Calculated properties

When NaCl-type MgO with 3 Be substituted for Mg per 16 formula units (a single unstressed quasi-random cell) is calculated with r²SCAN+rVV10 (remark: not checked against measurements), the E − [0.812 E(rs-MgO) + 0.188 E(wz-BeO)] is 257.4 meV per formula unit.